DFT results

Q: What does HSE06 on r2SCAN geometries give for an In atom (bonded to 4 O at 2.01 to 2.12 Å) in InGaZnO4 (amorphous, quench rate = 3 K/ps) (defect-free, quenched sample 2) (remark: such values missed their lab check, which had only other elements; a learned potential made the glass)?
A: The quadrupole coupling constant C_Q of ¹¹⁵In is -319 MHz.

Task: estimate the HISS result for substitutional gallium on the indium site with additional hydrogen in the vicinity of the amorphous Al2O3/bixbyite In2O3(001) interface (3.7 Å into the bixbyite In2O3 from interface 1) (remark: one site in one model; not checked against measurements).
Answer: BE w.r.t. free H atom (EF at bixbyite In2O3 VB edge, positive = bound) 5.72 eV, E_bind(H) (isolated-atom reference, exothermic positive, EF at midgap of bixbyite In2O3) 3.95 eV and energy released on binding a free H atom with the Fermi level at the bottom of the conduction band of bixbyite In2O3 2.18 eV

Q: What does RPBE//rev-vdW-DF2 give for Mo((CH3)3CN)2(HN(CH3)2)(N(CH3)2)N adsorbed on Mo/N-terminated β-Mo2N(001) (remark: the same calculation in rev-vdW-DF2 missed its lab check)?
A: The formation energy w.r.t. Mo(s) + CH4(g) + NH3(g) + H2(g) is 12.85 eV.

Task: estimate the PBEsol + Kubo-Greenwood result for a-Mo65C35 (melt-quenched, atoms at rest) (remark: the same calculation in r2SCAN missed its lab check on glasses; some light atoms bonded to each other; a learned potential made the glass).
Answer: electrical resistivity in the T → 0 limit 135 μΩ-cm

Task: estimate the HSE06 result for the point defect P(O) in low quartz (SiO2) (charge 0, spin 1/2, about C1 symmetry, nucleus: Si with 3 O at 1.61 to 1.62 Å and 1 P at 2.17 Å, 2.17 Å from the atom with the most spin, mean of 2 alike) (remark: the isotropic part lacks core polarization).
Answer: weakest principal silicon-29 hyperfine coupling 30.0 MHz, ²⁹Si principal hyperfine coupling constant (intermediate in magnitude) 32.3 MHz and ²⁹Si principal hyperfine coupling constant of largest magnitude 34.1 MHz

Q: What does rev-vdW-DF2//r2SCAN+rVV10 give for the reaction GaCl3(CO)2* + 3 H* (on O) → Ga vacancy holding 3 H + GaCl3(CO)2(g) at a top Ga atom (originally bonded to 3 O) on β-Ga2O3 (010), clean surface (1.37 nm² cell) (remark: not checked against measurements; a state may be metastable; the surface is metastable, as it has a lower form)?
A: The energy to desorb the etch product is 2.42 eV.

Task: estimate the r2SCAN on r2SCAN+rVV10 geometries result for intact adsorbed hexafluoroacetylacetone (enol) on bare (-111) surface of monoclinic ZrO2 (coverage 0.75 per nm²) (remark: at best metastable, as a reacted form is lower).
Answer: vacuum-level shift upon adsorption (vs. the adsorbate-free surface) 0.26 eV

Task: estimate the PBEsol result for lanthanum-doped wurtzite AlN (16.7% of cation sites) ((0001) film at +2% biaxial strain, one quasi-random Al40La8N48 cell, single domain) (remark: not checked against measurements).
Answer: piezoelectric modulus e33 1.68 C/m2, piezoelectric modulus e31 -0.55 C/m2, piezoelectric modulus e15 -0.45 C/m2 and effective piezoelectric stress coefficient e31,f of a clamped film -1.20 C/m2

Q: What does optB88-vdW//rev-vdW-DF2 give for the reaction CH2CHCH2O* → CH2CHCH2* + O* on Co(0001) (remark: the same calculation in rev-vdW-DF2 missed its lab check)?
A: The forward activation barrier from the adsorbed reactant is 0.45 eV.

Task: estimate the transition-state theory on r2SCAN+rVV10 result for a single Co adatom on 1.5% biaxially tensile-strained Cu(100) (remark: not checked against measurements).
Answer: rate constant k_hop(25 °C) per path, easiest direction 25 s⁻¹, rate constant k_hop(100 °C) per path, easiest direction 4400 s⁻¹, rate constant k_hop(250 °C) per path, easiest direction 1.6e+06 s⁻¹ and rate constant k_hop(400 °C) per path, easiest direction 4.2e+07 s⁻¹

Task: estimate the B2GP-PLYP-D3(BJ)//ωB97X-D3(BJ) result for the gas-phase dissociation GeMe3(SiCl3) → GeMe2(SiCl3) + CH3 (remark: not checked against measurements).
Answer: bond dissociation energy at 0 K 3.30 eV

Task: estimate the r2SCAN+rVV10 result for the (31-40)-plane 180° domain wall of wz-ZnO (an IDB* with a kink every 3½ cells, whose step moves those kinks).
Answer: d_mean(Zn) inside a domain 1.967 angstrom, mean bond length of Zn at the wall 1.966 angstrom and average bond distance around Zn in the transition state of domain-wall migration 1.963 angstrom

Task: estimate the DLPNO-CCSD(T)/CBS//B3LYP-D4 plus ωB97M-V/SMD solvation result for the aqueous oxidation of the Si-Si bond of SiH3-SiH3 (a cluster model of silicon) by H2SO5 (3 further explicit waters, etchant at 1 mol/L, its parts already together, one-step oxidation) (remark: this method missed its lab check).
Answer: free energy of the pre-reaction complex with respect to the isolated reactants at 25 °C 29.9 kJ/mol, Gibbs energy of the transition state relative to the separated reactants (2 Si-O bonds form, Si-Si breaks, O-O breaks and 2 H transfers, 25 °C) 123.7 kJ/mol and Gibbs free energy change from the separated reactants to the product complex at 25 °C -486.7 kJ/mol

Q: What does ωB97X-D3(BJ) give for gaseous Al(vinyl)3 (name: trivinylaluminium)?
A: The aluminum–carbon distance (centre to ligand) is 1.941 angstrom and the angle subtended at Al by two C atoms is 120 deg.

Task: estimate the rev-vdW-DF2//r2SCAN+rVV10 result for initially bare CoSi2(111), ending in a Si-Co-Si trilayer, after adsorbing 24.6 F per nm² (1.10 nm² cell) (remark: a rebuilt layer, which a real surface needn't reach).
Answer: E_vac − EF 7.03 eV and work-function difference, modified minus unmodified surface 1.73 eV

Task: estimate the ωB97M-V//ωB97X-D3(BJ) result for gaseous CoMe(CO)2 (name: dicarbonyl(methyl)cobalt) (remark: the singlet is spin-contaminated, so the true gap may differ much).
Answer: S–T gap E_singlet − E_triplet (without ZPVE) 0.48 eV

Q: What does optB88-vdW//rev-vdW-DF2 give for the surface reaction SiClI3(a) → SiI3(a) + Cl(a) on the Si termination of TiSi(210) (unit cell axes b < c < a) (remark: not checked against measurements; an adsorbate has partly split)?
A: The energy change of the surface reaction, each species adsorbed on its own is -0.67 eV.

Task: estimate the r2SCAN+rVV10 result for a shorted capacitor of polar (Pca21) ZrO2 (001) between V(110) electrodes (8 cation planes thick, bcc V strained to fit the film, abrupt single-domain model, polarization counted from cubic fluorite) (remark: this method missed its lab check; a band edge is near the Fermi level in r2SCAN+rVV10, so carriers may spill into the film; includes any change in the interface's bonding).
Answer: electron barrier change ΔΦn upon polarization switching (away from the electrode minus toward it) 0.65 eV, change in electron Schottky barrier height on polarization reversal, scaled to a thick film (P away from minus toward the electrode) 0.78 eV and effective electrode screening length (λ_eff) 0.064 angstrom

Task: estimate the RPBE result for the Ru adatom on the mixed Al/Ru-terminated RuAl(110) surface (CsCl structure) (ideal cut) (remark: not checked against measurements; its lowest form is Ru on Al's site plus Al adatom; uses lower magnetic states in which it wasn't relaxed).
Answer: effective formation energy with chemical potentials set by the stoichiometric bulk crystal at 300 °C 1.28 eV

Q: What does r2SCAN+rVV10 give for initially bare C-type (bixbyite) In2O3(111) after 2-for-1 substitution of F for O at 10.1 O sites per square nanometer (1.78 nm² cell) (remark: a rebuilt layer, which a real surface needn't reach)?
A: The ⟨q_Bader⟩ before modification, surface In sites taking up 2 added F is 1.93 e, the mean atoms-in-molecules (AIM) Bader charge after the modification for surface In having 2 added F in its coordination shell is 2.02 e, the initial mean bond distance to back-bonded O neighbours, intact bonds, for surface In that takes up 2 added F is 2.182 angstrom and the average length of the unbroken In–O back bonds after surface modification, for surface In atoms with 2 added F attached is 2.179 angstrom.

Task: estimate the LC-ωPBE-D3(BJ)/SMD//B3LYP-D4 with no outer waters result for the aqueous conversion of [Ge(C6H4O2)2(H2O)2] (octahedral, singlet, ligand bound by 4 phenolic O) to [Ge(C6H4O2)(C6H5O2)(OH)(H2O)2] (octahedral, singlet, ligand bound by 3 phenolic O, protonated at phenolic O) (balanced by liquid water; ligand, in any protonation state: catecholate) (remark: not checked against measurements).
Answer: ΔG⦵ at 25 °C 20.6 kJ/mol

Task: estimate the a mean-field microkinetic model on r2SCAN+rVV10//rev-vdW-DF2 (worse than guessing on published processes) result for thermal ALD of NiSi on Ni/Si-terminated NiSi(111) from Ni(Me-amd)2, then SiHCl3, then H2 (doses: 10 Pa for 2 s then 100 Pa for 10 s then 100 Pa for 10 s, with 5 s purges, Me-amd: N,N'-dimethylacetamidinate) (remark: this model missed its lab check; growth from the precursor alone may be false; the precursor already loosens a ligand as it lands; the model has no sink for the precursor's carbon, so any that stays limits growth; no growth of NiSi, with solid C favoured; that may be false, as this functional puts deposition too far uphill; not yet steady).
Answer: net Ni atom uptake per ALD cycle at 100 °C 0.029 atoms/nm² and net Si atom uptake per ALD cycle at 100 °C 0.00 atoms/nm²

Q: What does r2SCAN give for the point defect Co(i) in diamond cubic Si (net spin 2 μB at charge +1 and 1 μB at charge 0) (remark: the spin is unsure; such energies were too low in their lab check)?
A: The vertical emission energy for radiative electron capture at charge state +1 is 0.19 eV, the vertical photoionisation energy for electron release from charge state 0 is 0.26 eV, the photon energy of vertical emission on hole capture at charge 0, if radiative is 0.51 eV and the vertical optical transition energy for hole ionization at q = +1 is 0.59 eV.

Q: What does RPBE//rev-vdW-DF2 give for CH2CNH adsorbed on the Si-terminated NiSi2(111) surface (remark: the same calculation in rev-vdW-DF2 missed its lab check on binding energies)?
A: The free energy of adsorption with harmonic vibrational contributions at 200 °C and 10 Pa is 0.31 eV, the free energy of adsorption with harmonic vibrational contributions at 300 °C and 10 Pa is 0.60 eV and the free energy of adsorption with harmonic vibrational contributions at 400 °C and 10 Pa is 0.89 eV.

Task: estimate the r2SCAN ΔSCF on r2SCAN+rVV10 geometries result for a C atom (bonded to H, O and C, and to Ru of the surface) of intact adsorbed benzaldehyde on Ru(0001)-p(2×2)-O (θ = 1/4, hcp sites) (coverage 0.99 per nm²) (remark: not checked against measurements; a bond of the surface opens).
Answer: core-level C 1s binding-energy shift (relative to C bonded to H, O and C in gaseous benzaldehyde, after adding the adsorbate-free surface's work function) -2.65 eV, initial-state part of the C 1s shift (relative to C bonded to H, O and C in gaseous benzaldehyde, after adding the adsorbate-free surface's work function) 0.77 eV and final-state (screening) part of the C 1s shift (relative to C bonded to H, O and C in gaseous benzaldehyde, after adding the adsorbate-free surface's work function) -3.42 eV

Q: What does rev-vdW-DF2 give for the dissociation of adsorbed MoO2F2 into adsorbed MoOF2 and O on Mo(111) (remark: this method puts whole depositions too far uphill)?
A: The energy change of the surface reaction, each species adsorbed on its own is -0.03 eV.

Task: estimate the detailed balance with unit sticking on r2SCAN+rVV10//rev-vdW-DF2 result for CH4 adsorbed on the Al-terminated Al3Ti(110) surface (remark: the same calculation in rev-vdW-DF2 missed its lab check on binding energies).
Answer: lg(k_des/s⁻¹) at T = 200 °C 11.5, lg(k_des/s⁻¹) at T = 300 °C 11.6 and lg(k_des/s⁻¹) at T = 400 °C 11.6

Q: What does PBEsol give for V_Si on Si-terminated C49-ZrSi2(021) (ideal cut) (remark: not checked against measurements; another, rearranged cut of this plane is lower; this ideal face wouldn't be stable in equilibrium)?
A: The effective formation energy with chemical potentials set by the stoichiometric bulk crystal at 300 °C is 0.51 eV.

Task: estimate the LAK on r2SCAN geometries result for diamond-structure Ge (Fd-3m) in which In replaces 1.56% of the atoms (N_In = 6.8×10²⁰ cm⁻³) (periodic array of neutral dopants, at the undoped r2SCAN lattice, no spin-orbit coupling, conduction band edge taken at L) (remark: not checked against measurements).
Answer: Fermi level depth below the valence band maximum (undoped host, rigid-band approximation, same hole concentration) 0.322 eV and density of states at the Fermi energy for a rigid-band model of the pristine host with equal hole density 3.5e+21 per eV per cm³

Q: What does r2SCAN+rVV10 give for t-ZrO2:Sr (P42/nmc) with 3.12% Sr on the cation sublattice and 1.56% charge-compensating V_O on the O sublattice (clamped to the polar phase's (001) plane at +1% biaxial strain, in its own lowest orientation, one quasi-random Zr31SrO63 cell) (remark: not checked against measurements; the tetragonal cell is distorted, and is tetragonal only on average)?
A: The theoretical bandgap (counting any defect levels) is 4.5 eV.

Q: What does optB88-vdW//rev-vdW-DF2 give for the reaction Ni(Cp)* + H* → Ni* + CpH* on Ni(111) (remark: this method puts whole depositions too far uphill)?
A: The energy change of the surface reaction, each species adsorbed on its own is 0.80 eV.

Task: estimate the scalar-relativistic r2SCAN result for an isolated neutral Ca–Tl atom pair (lowest electronic state found, positive if the Tl end is positive).
Answer: dipole moment at R = 2.2 Å -2.80 D, dipole moment at R = 2.4 Å -3.47 D, dipole moment at R = 2.6 Å -4.04 D and dipole moment at R = 2.8 Å -1.55 D